Formula, Symmetry, System, Functional, Result, measured
lanthanum tantalate (LaTaO4), No. 15, -, r²SCAN, volumetric mass density 7.69 g/cm^3; energy above the convex hull of competing phases -50 meV atom⁻¹; cohesive energy Ec 7.39 eV atom⁻¹, -
Ni16Be16H, No. 139, spin-unpolarized, r²SCAN, volumetric mass density 6.40 g/cm^3; cohesive energy Ec 4.59 eV atom⁻¹; total DOS at the Fermi energy 0.337 per eV per atom, -
RhCu12Ga3, No. 123, -, r²SCAN, volumetric mass density 9.22 g/cm^3; energy above the convex hull of competing phases 23 meV atom⁻¹; cohesive energy Ec 3.92 eV atom⁻¹; total DOS at the Fermi energy 0.30 per eV per atom, -
BiGaO3, P4mm, -, r2SCAN+rVV10, volumetric mass density 8.59 g/cm^3; cohesive energy Ec 4.56 eV atom⁻¹, -
MoSn15Ge8Si7As, No. 1, -, r2SCANh, volumetric mass density 5.12 g/cm^3; energy above the convex hull of competing phases 230 meV atom⁻¹, -
manganese dibromide (MnBr2), No. 164, -, r2SCAN+rVV10, volumetric mass density 4.48 g/cm^3; cohesive energy Ec 3.35 eV atom⁻¹, "density = 4.38 g/cm³ (hexagonal), cohesive energy = 3.09 eV per atom (heats of formation)"
Sc2Hf3CN4, No. 63, -, r²SCAN, volumetric mass density 9.85 g/cm^3; energy above the convex hull of competing phases 29 meV atom⁻¹; cohesive energy Ec 7.29 eV atom⁻¹; total DOS at the Fermi energy 0.19 per eV per atom, -
Li6O2Te, No. 227, -, r²SCAN, volumetric mass density 2.83 g/cm^3; energy above the convex hull of competing phases 37 meV atom⁻¹; cohesive energy Ec 3.62 eV atom⁻¹, -
Sc2ZnS, No. 63, -, r²SCAN, volumetric mass density 4.21 g/cm^3; energy above the convex hull of competing phases 21 meV atom⁻¹; cohesive energy Ec 4.36 eV atom⁻¹; total DOS at the Fermi energy 0.58 per eV per atom, -
Mn2Pd5Pb, No. 12, -, r²SCAN, volumetric mass density 11.06 g/cm^3; energy above the convex hull of competing phases 26 meV atom⁻¹; cohesive energy Ec 4.13 eV atom⁻¹; total DOS at the Fermi energy 0.19 per eV per atom, -
Sc3Hf2N5, No. 166, -, r²SCAN, volumetric mass density 8.15 g/cm^3; energy above the convex hull of competing phases 10 meV atom⁻¹; cohesive energy Ec 7.01 eV atom⁻¹; total DOS at the Fermi energy 0.19 per eV per atom, -
Cr4O3(AsO4)2, No. 2, -, r²SCAN, volumetric mass density 4.90 g/cm^3; cohesive energy Ec 4.93 eV atom⁻¹, -